Simulation summary

compound & symmetry & system & method & median mean free path Λ of thermal energy carriers [nm] & median phonon group velocity (heat-carrying modes) [km s⁻¹] & median relaxation time τ of the heat carriers [ps] \\
\hline
Li$_4$Ta$_3$NbO$_{12}$ & R3 & calculated at 600 K & r2SCAN & 9.6 & 3.1 & 2.8 \\
Tb$_2$OSeF$_2$ & P6$_3$/m & calculated at 300 K & r2SCAN & 24 & 2.2 & 12 \\
PtBe$_5$ & F-43m & calculated at 300 K & r2SCAN & 70 & 3.5 & 23 \\
Rb$_2$LiCoH$_6$ & P-3m1 & calculated at 300 K & r2SCAN & 17 & 2.3 & 7.9 \\
tetragonal double perovskite barium yttrium tantalate & - & calculated at 300 K & r2SCAN & 1.8 & 2.2 & 0.86 \\
BaGeIrO$_6$ & P312 & calculated at 600 K & r2SCAN & 11 & 2.5 & 4.7 \\
CaBi$_2$S$_4$ & Pnma & calculated at 300 K & r2SCAN+rVV10 & 14 & 1.5 & 9.5 \\
Tl$_2$Zr$_3$OF$_{12}$ & R-3m & calculated at 300 K & r2SCAN & 1.9 & 1.2 & 1.4 \\
D022 NbNi$_3$ & - & calculated at 300 K & r2SCAN & 20 & 2.7 & 8.5 \\
Co$_2$(AsO$_4$)Cl & P2$_1$/m & calculated at 600 K & r2SCAN+U & 15 & 2.7 & 4.4 \\
silver gallium telluride (AgGaTe$_2$) & R3m & calculated at 300 K & r2SCAN+rVV10 & 12 & 1.4 & 7.8 \\
AlTe & C2/m & at 600 K & r2SCAN+rVV10 & 25 & 1.6 & 14 \\
MgCdS2 & R-3m & at 300 K & r2SCAN & 5.0 & 2.7 & 2.7 \\
D019 trititanium aluminide & - & calculated at 600 K & r2SCAN & 13 & 3.5 & 4.4 \\
α-molybdenum(VI) oxide & Pnma & calculated at 300 K & r2SCAN+rVV10 & 15 & 3.1 & 5.1 \\
Ba$_3$MoO$_6$ & R-3 & calculated at 300 K & r2SCAN & 47 & 2.1 & 19 \\